Computed values

Within MACE-MPA-0 (machine-learned potential), CdMg2Zn2O5 (C2) is found to have a transverse speed of sound in a polycrystal of 2.762 km/s and an elastic Debye temperature of 392.3 K.

Within MACE-MPA-0 (machine-learned potential), Fe2IrPt3Rh3 (Cm, #8) (remark: not the ground state) is found to have a transverse speed of sound in a polycrystal of 2.766 km/s and an elastic Debye temperature of 378.6 K.